DFT results

Calculations on C on S's site in free-standing monolayer 1T-PtS2 with rev-vdW-DF2 (remark: such values missed their lab check) yield a (+/0) CTL above the VBM of -0.24 eV, a (+/0) CTL below the CBM of 2.00 eV, a (+1/0) charge transition level relative to the vacuum level of -6.80 eV, a (0/-) CTL above the VBM of 1.93 eV, a (0/-) CTL below the CBM of -0.17 eV and a (0/-1) charge transition level relative to the vacuum level of -4.64 eV. Calculations on an interstitial S atom located within the sheet of suspended monolayer GaS with HSE06 hybrid DFT (remark: the same atoms are lower as another defect; such values missed their lab check) yield a (-/2-) CTL above the VBM of 3.62 eV, a (-/2-) CTL below the CBM of -0.38 eV and a (-1/-2) charge transition level relative to the vacuum level of -3.15 eV.